Computed values

DFT (r2SCAN) run on Na2HBO2 (space group Cmcm, #63) finished: principal component of the electric field gradient at the sodium site = 0.58 ×10²¹ V/m², electric field gradient asymmetry η at the sodium nucleus = 0.76, magnitude of CQ(Na) = 1.46 MHz, max. NQR freq. (Na) = 0.794 MHz, principal component of the electric field gradient at the hydrogen site = 1.71 ×10²¹ V/m², electric field gradient asymmetry η at the hydrogen nucleus = 0.09
DFT (r2SCAN) run on Fe5Ni4 (space group I4/mmm, #139) finished: magnetic moment = 1.89 μB/atom
r2SCAN+rVV10 run on C6H26As2Mn3N8S6 (space group P-1, #2) finished: valence-band hole effective mass at an angle of 8° to a = 1.8 m_e, hole effective mass mh* at 20° from the (001) normal = 3.7 m_e, hole effective mass mh* at 22° from [010] = 11 m_e
DFT (r2SCAN) run on Sc6Sn2Ge (space group P-62m, #189) finished: Sc 3d PDOS at EF (states/eV/Sc atom) = 0.50, Sn 5s PDOS at EF (states/eV/Sn atom) = 0.002, Sn 5p PDOS at EF (states/eV/Sn atom) = 0.12, Ge 4s PDOS at EF (states/eV/Ge atom) = 0.012, Ge 4p PDOS at EF (states/eV/Ge atom) = 0.049